With r2SCAN+rVV10, we obtain for LiBaSb in P6₃/mmc a ΔEf of -1.15 eV/atom.